Computed values

Formula; Space group; Method; Result
Ba2Ga3Ni2; C2/m; DFT-r2SCAN; "mean Bader charge (Ba) 1.05 e; mean Bader charge (Ni) -0.58 e; mean Bader charge (Ga) -0.31 e"
Ba2SrCa6; C2/m; DFT-r2SCAN; "mean Bader charge (Ba) 0.55 e; mean Bader charge (Sr) 0.49 e"
BiK3Se3; P2_13; r2SCAN+rVV10; "mean Bader charge (K) 0.80 e; mean Bader charge (Bi) 0.88 e; mean Bader charge (Se) -1.09 e"
CaCuGe2O6; C2/c; r2SCAN+U; "mean Bader charge (Ca) 1.62 e; mean Bader charge (Cu) 1.25 e; mean Bader charge (Ge) 2.49 e; mean Bader charge (O) -1.31 e"
Pd8SiBi2; C2/m; DFT-r2SCAN; "mean Bader charge (Pd) -0.29 e; mean Bader charge (Si) 1.19 e; mean Bader charge (Bi) 0.56 e"
NpO8PaZn2; C2/m; DFT-r2SCAN; "mean Bader charge (Zn) 1.41 e; mean Bader charge (Pa) 2.98 e; mean Bader charge (Np) 2.96 e; mean Bader charge (O) -1.10 e"
Br8I2RbU; P-1; r2SCAN+rVV10; "mean Bader charge (Rb) 0.86 e; mean Bader charge (U) 2.25 e; mean Bader charge (I) 0.18 e; mean Bader charge (Br) -0.43 e"
Au2Ga9Sr3; Immm; DFT-r2SCAN; "mean Bader charge (Sr) 1.34 e; mean Bader charge (Au) -0.96 e; mean Bader charge (Ga) -0.23 e"